At the r2SCAN+rVV10 level, the (001) surface plane of Tl2BaF4 in I4/mmm, No. 139 shows a γ_surf of 0.17 J m-2.
At the r2SCAN+rVV10 level, LiSnBr3 in R3c, No. 161 shows a formation energy of -1.17 eV/atom.
At the DFT-r2SCAN level, the (101) surface plane of Ti2IrCuSn2 in I-42d, No. 122 shows a γ_surf of 1.82 J m-2.
According to G0W0 with spin-orbit coupling, Sn(SO3)(SO4) in P3, No. 143 has a calculated band gap of 6.44 eV.
At the QSGW level, ZrPtGe in F-43m shows a smallest direct gap from quasiparticle self-consistent GW of 2.25 eV.
At the DFT-PBEsol level, Pd7SnS in Amm2, No. 38 shows a formation energy of -0.34 eV/atom.
According to r2SCAN (on a learned potential's structures, which DFT didn't relax again where its forces were small, with any size correction from that potential's own relaxations), GaAl2RhO6 in R-3, No. 148 (ion: Cu, by: interstitial, directions: 1) has a diffusion barrier for interstitial Cu of 1.88 eV.
According to r2SCAN+rVV10, BaAgP7 in P21/m, No. 11 has a magnetization M of 0.00 μB/atom.